Calculated properties

When bismuth incorporated on the gallium sublattice in cubic ordered Ga0.75Al0.25P (#215) (ordered phase of the alloy) is calculated with r²SCAN, the distance from the Bi atom to its nearest neighbour, P (charge 0) is 2.71 Å and the displacement of the Bi atom from the lattice site (charge 0) is 0.01 Å.